Q³ α-cristobalite SiO2(101) surface (4.9 SiOH nm⁻²), band of the O-H stretch of weakly hydrogen-bonded OH bonded to Si (the higher in wavenumber of 2 such; 3 modes per cell) at the reacting site before the step O-H* + HfCp2Cl2 → O-Hf(C5H5)2Cl* + HCl, cell covering 1.6 square nanometres | DFT (PBEsol) | mean length of the stretching bonds 0.979 Å
a-InGaZnO4 terminated by OH at an areal density of 6.9 nm⁻², band of the In-O stretch of OH bonded to Ga and In (mixed with the Ga-O stretch of OH bonded to Ga and In; one mode per cell) at the reacting site after the step O-H* + AlMe3 → O-AlMe2* + CH4, cell covering 1.2 square nanometres | rev-vdW-DF2 (remark: one small patch, and a learned potential made the glass; the product may have lower forms) | mean length of the stretching bonds 2.114 Å